DFT results

1. BaSr₃N₂Br₂ (Pm, no. 6): LDA (remark: doubtful: it includes the strain energy of another functional's geometry) energy relative to the composition-weighted average of Sr₂NBr and Ba₂NBr in their R3̄m forms 12.86 meV atom⁻¹